| formula | space group | case | functional | remark | volume per atom [Å3/atom] |
|---|---|---|---|---|---|
| Zr$_2$PdMn$_3$Al$_2$ | P3m1 | (10$\bar{1}$0)-plane biaxial strain: -0.8% | r²SCAN | doubtful | 17.2 |